Computed values

Co2InLa10Sn [I4/mmm] by SevenNet-l3i5 (machine-learned potential) (remark: doubtful: the cell and its end members may not have kept one structure) -> energy relative to the composition-weighted average of La5CoSn and La5CoIn in their P4/mmm forms 0.552 meV per atom